First-principles data

At the r²SCAN level, Be2K3O6Pa [P-3m1] shows a computed least direct gap of 3.46 eV and a computed band gap with spin-orbit coupling of 3.45 eV.